Simulation summary

compound; case; theory; remark; result
Mo(CO)6 adsorbed on the (110) facet of Mo5Si3 with Si as the terminating layer; -; rev-vdW-DF2; this method missed its lab check; "E_ads (negative if bound) -0.36 eV; E_f (vs. Mo(s), CH4(g), H2O(g), H2(g)) 11.07 eV"
NiCl2 adsorbed on the (10-11) facet of Ni2Al3 with Al as the terminating layer; -; optB88-vdW//rev-vdW-DF2; the same calculation in rev-vdW-DF2 missed its lab check; "E_ads (negative if bound) -5.55 eV; formation energy w.r.t. Ni(s) + HCl(g) + H2(g) -4.28 eV"
Co(Me-amd)2 adsorbed on Co/Si-terminated CoSi(100) precovered with 10.2 H per nm²; 1.56 nm² cell, Me-amd: N,N'-dimethylacetamidinate; rev-vdW-DF2; this method missed its lab check on clean surfaces; "E_ads (negative if bound) -3.25 eV; ΔE_ads relative to the clean surface (positive = weaker adsorption) 1.61 eV"
Al(CH3)2Cl adsorbed on Al-terminated RuAl(100) precovered with 2.5 Me-amd per nm²; 1.61 nm² cell, Me-amd: N,N'-dimethylacetamidinate; RPBE//rev-vdW-DF2; the same calculation in rev-vdW-DF2 missed its lab check on clean surfaces; E_ads (negative if bound) 0.64 eV
SiH(NMe2)3 adsorbed on α-cristobalite SiO2(101) with 4.9 F per nm²; adsorbed as the whole molecule, 0.61 per square nanometre; r²SCAN+rVV10; not checked against measurements; adsorption energy E_ads (negative = exothermic) -0.62 eV
NH2 adsorbed on hydroxylated MgO(111), with 13.1 bridging OH per nm²; coverage 1.09 per nm², intact; rev-vdW-DF2//r²SCAN+rVV10; not checked against measurements; adsorption energy E_ads (negative = exothermic) -0.28 eV
Ni(CO)4 at Ni-terminated Ni2Si(100) (δ phase, b < a < c axis convention) precovered by 2.9 N(CH3)2 per nm²; 1.05 nm² of surface per periodic cell; rev-vdW-DF2; "this method missed its lab check on clean surfaces; the layer rearranges into a higher form than its reference, and a lower one may exist; an adsorbed state may be short-lived; it may split as it lands"; "E_ads (negative if bound) -1.67 eV; ΔE_ads relative to the clean surface (positive = weaker adsorption) 0.36 eV"
aniline adsorbed on Si(100)-(2×1), with one Br on each dimer atom; adsorbed as the whole molecule, 0.85 per square nanometre; ωB97M-V//r²SCAN+rVV10; not checked against measurements; adsorption energy E_ads (negative = exothermic) -0.49 eV
Ir(MeCp)(cod) adsorbed on Ir(111) precovered with 5.6 CO per nm²; 1.61 nm² cell, cod: 1,5-cyclooctadiene; RPBE//rev-vdW-DF2; the same calculation in rev-vdW-DF2 missed its lab check on clean surfaces; "E_ads (negative if bound) 0.91 eV; ΔE_ads relative to the clean surface (positive = weaker adsorption) 0.47 eV"
Cl adatom on O-precovered, Si-terminated NbSi2(10-12) (13.7 O/nm²); 1.53 nm² of surface per periodic cell; optB88-vdW//rev-vdW-DF2; "the same calculation in rev-vdW-DF2 missed its lab check on clean surfaces; the surface itself rearranges; the layer rearranges into a lower form than its reference; the layer has a lower arrangement that the search missed; may include a further rebuilding of the surface"; E_ads (negative if bound) -4.45 eV
C6H6 on Si/Ti-terminated Ti5Si3(0001); -; optB88-vdW//rev-vdW-DF2; "the same calculation in rev-vdW-DF2 missed its lab check; the program warned about an electronic state"; "E_ads (negative if bound) -1.80 eV; formation energy ΔEf with respect to gaseous CH4 and H2 4.48 eV"
atomic H adsorbed on amorphous Si3N4 with 4.3 NH2 and 4.3 NH per nm²; surface concentration 0.86E14 cm-2; RPBE-D3//r²SCAN+rVV10; "not checked against measurements; a self-trapped state could be lower; one small patch, and a learned potential made the glass; the surface is metastable, as it has a lower form"; "adsorption energy E_ads (negative = exothermic) -0.33 eV; Ead referenced to 0.5 H2 1.96 eV"
Mo(CO)6 adsorbed on Ge(100)-(2×1), with one OH and one H on each dimer, and every OH on the same side of the row; coverage 0.78 per nm², intact; RPBE-D3//r²SCAN+rVV10; not checked against measurements; adsorption energy E_ads (negative = exothermic) -0.51 eV
Si2H6 adsorbed at the bare (110) facet of In0.5Ga0.5As; adsorbed as the whole molecule, 0.69 per square nanometre; HSE06-D3//r²SCAN+rVV10; "the same calculation in r2SCAN+rVV10 missed its lab check; the alloy is an ordered stand-in"; adsorption energy E_ads (negative = exothermic) -0.80 eV
CH3CH2I adsorbate on the Rh(111) slab with a pre-existing adlayer of 1.9 Cp rings/nm²; 1.57 nm² of surface per periodic cell; r²SCAN+rVV10//rev-vdW-DF2; "the same calculation in rev-vdW-DF2 missed its lab check on clean surfaces; the slab's lower magnetic state isn't used"; E_ads (negative if bound) -1.35 eV
Ti(N(CH3)2)2Cl2 adsorbed on Si-terminated C54-TiSi2(111) precovered with 8.8 Si per nm²; 1.36 nm² cell; RPBE//rev-vdW-DF2; the same calculation in rev-vdW-DF2 missed its lab check on clean surfaces; E_ads (negative if bound) 0.83 eV
O3 adsorbed on bare α-Al2O3(1-102); coverage 0.82 per nm², intact; r²SCAN+rVV10; the gap nearly closes, so it's sensitive to the cell and method; adsorption energy E_ads (negative = exothermic) -1.38 eV
MgCp2 adsorbed on fluorinated anatase TiO2(101), with 5.2 terminal F and 5.2 bridging F per nm²; coverage 0.86 per nm², intact; RPBE-D3//r²SCAN+rVV10; "not checked against measurements; its spin isn't that in which it was relaxed; partly dissociated, with a bond stretched by over 18%; the gap nearly closes, so it's sensitive to the cell and method"; adsorption energy E_ads (negative = exothermic) -1.29 eV
RhF6 adsorbed on Si-terminated MnP-type RhSi(011) (axes b < a < c) precovered with 7.6 CH3 per nm²; 1.58 nm² of surface per periodic cell; r²SCAN+rVV10//rev-vdW-DF2; "the same calculation in rev-vdW-DF2 missed its lab check on clean surfaces; the layer rearranges into a higher form than its reference, and a lower one may exist; the search may have missed a lower arrangement of the layer"; E_ads (negative if bound) -5.40 eV
NO on the wurtzite ZnO (10-10) surface, bare; adsorbed as the whole molecule, 0.75 per square nanometre; ωB97M-V//r²SCAN+rVV10; not checked against measurements; adsorption energy E_ads (negative = exothermic) -0.38 eV
Mo((CH3)3CN)2Cl2 adsorbed on Mo(110) precovered with 11.4 O per nm²; 1.75 nm² cell; rev-vdW-DF2; "this method missed its lab check on clean surfaces; the layer rearranges into a higher form than its reference, and a lower one may exist; it may split as it lands; the layer has a lower arrangement that the search missed"; E_ads (negative if bound) -2.02 eV
SiH3(NMe2) adsorbed on hydroxylated tetragonal SrTiO3(001), SrO-ended, with 3.3 OH that bridge two Sr and 3.3 lattice OH per nm²; adsorbed as the whole molecule, 0.83 per square nanometre; HSE06-D3//r²SCAN+rVV10; "not checked against measurements; the real surface's reconstruction is left out; the surface is metastable, as it has a lower form; a bond of the surface opens"; adsorption energy E_ads (negative = exothermic) -1.78 eV
acetic acid adsorbed on fluorinated bixbyite In2O3(111), with 10.1 F per nm²; adsorbed as the whole molecule, 0.56 per square nanometre; ωB97M-V//r²SCAN+rVV10; "not checked against measurements; one of several forms of this termination"; adsorption energy E_ads (negative = exothermic) -1.62 eV
SiH4 adsorbed on Ni/Si-terminated NiSi(111) precovered with 1.3 iPr-amd per nm²; 1.54 nm² cell, iPr-amd: N,N'-diisopropylacetamidinate; RPBE//rev-vdW-DF2; "the same calculation in rev-vdW-DF2 missed its lab check on clean surfaces; an adsorbed state may be short-lived"; E_ads (negative if bound) 0.17 eV